monoclinic TaNb$_4$ [C2/m, No. 12]
functional: HSE06 hybrid DFT
heat of formation: 0.00 eV atom⁻¹

rhombohedral Y$_3$Ni$_3$Zn$_2$N$_2$ [R$\bar{3}$m, No. 166]
functional: HSE06 hybrid DFT
calculated E$_g$: 0.00 eV